According to GGA-PBEsol, Y$_2$PtPd$_3$ [R$\bar{3}$m] has an average DOS within approximately ±0.2 eV of the Fermi level of 0.513 states/eV per atom, a G$_{Hill}$ of 58.21 GPa, a Hill Young's modulus E$_H$ of 154.6 GPa, an elastic tensor component C$_{11}$ of 233.2 GPa, an elastic tensor component C$_{12}$ of 113.8 GPa and an elastic tensor component C$_{13}$ of 98.89 GPa.

According to mTASK, BaSr$_3$SeTe$_3$ [Amm2] (+2% (010) biaxial strain) (remark: doubtful) has an electron effective mass m* of 0.39 m_e.

At the r²SCAN level, Al$_4$MnCu [P4/mmm] (cell parameters taken from Ti$_4$MnCu) (remark: doubtful: the run may have ended in a false, metastable or unconverged electronic or spin state) shows a net magnetic moment μ of 0.00 μB/atom.

According to r²SCAN, AgGaSeSO$_8$ [C2/m] (C2/m atomic arrangement with 100% mixed pairs) has an electron effective mass m* of 0.51 m_e.